Simulation summary

| Compound | Symmetry | Case | Functional | Remark | Result |
|---|---|---|---|---|---|
| ordered In0.25Ga0.25Al0.5N | I-4 | (100) face, t_film = 4.6 Å | PBE | - | ionization potential 4.30 eV |
| FeCu4Al5 | P4/mmm | (101) surface, 5.7 Å film | r²SCAN | doubtful | work function 4.28 eV |